Computed values

At the PBEsol level, O substituting for N (site 6 of 8) in SnSi5N8 (Pm) (1 in 16) (remark: doubtful: the moment doesn't fit the electron count, so bands are partly filled on this k-mesh) shows a total spin magnetic moment of the cell of 0.833 μ_B and a largest local spin magnetic moment μ_spin of 0.157 μ_B. According to PBE, Ga4AlP5 (Imm2) has an a of 3.895 angstrom, a lattice parameter b of 19.47 angstrom and a cell parameter along the c axis of 5.505 angstrom. According to PBEsol, monoclinic Cr5Te8 has an average distance from Te to its 3 nearest neighbors of 2.693 angstrom. According to PET-OMat-S (machine-learned potential), a neutral Te vacancy in Pb2STe (R-3m) (28-atom cell, from the pure elements) has a ΔE_f of 1.88 eV. According to PBEsol, the (001) surface of LuNi4P2 (P42/mnm) (7.1 Å film) has a density of states within about 0.2 eV of the Fermi energy of 0.863 states/eV per atom. According to r2SCAN+rVV10, a sheet of monoclinic Bi1 Sb1 Se3 (Cm) (2-layer stack) has a computed smallest valence-to-conduction band gap at the same k-point of 0.690 eV. According to PET-OMat-S (machine-learned potential), trigonal Al3 Ni1 Pd1 (P3m1) has a min. optical phonon freq. at Γ (imag. as negative) of 158.9 cm⁻¹. At the r2SCAN level, a neutral gold self-interstitial (Au(i)) in cubic aurous oxide (Pn-3m) (24 atoms per supercell) shows a largest displacement magnitude among host-lattice atoms of 1.529 angstrom. According to r2SCAN+SOC, monoclinic ordered Ge0.5Si4.5C (Cm) has a density of states within about 0.4 eV of the Fermi energy of 0.087 states/eV per atom. At the PBEsol level, Ga4AlP4As (Imm2) shows a v_L (polycrystal) of 6.043 km/s, a shear sound speed (polycrystalline) of 3.496 km/s and a Debye temperature from elastic wave velocities of 421.2 K. At the r2SCAN level, the (010) surface of B3SbAs2 (Imm2) (10.5 Å film) shows a computed VBM–CBM gap of 0.20 eV. At the LDA level, a (110) film of wolfram (~11 Å thick, outermost W replaced by Nb) shows a density of states within about 0.2 eV of the Fermi energy of 0.689 states/eV per atom. At the WC level, substitutional bismuth on the tin site (Bi(Sn)) in rhombohedral ordered Sn0.25Si0.25Ge0.5 (R3m) (x_Bi = 25%) shows a computed ε(lowest unoccupied) − ε(highest occupied) of 0.000 eV. According to PBEsol, a (001) film of indium metal (~11 Å thick, outermost In replaced by Sn) (remark: doubtful: the k-mesh, or the interpolation on it, may be too coarse) has a density of states within about 0.2 eV of the Fermi energy of 0.495 states/eV per atom. At the PET-MAD-S 1.6 (machine-learned potential) level, monoclinic Au4 Lu1 Zr1 (C2/m) (remark: without LO-TO splitting) shows a highest Γ-point phonon frequency of 173 cm⁻¹. At the PBE level, substitutional gallium on the silicon site (Ga(Si)) (next to 3 Co and 6 Ti) in trigonal Co1 Si1 Ti1 (P31m) (on 1 of 9 sublattice sites) shows a density of states within about 0.4 eV of the Fermi energy of 0.732 states/eV per atom.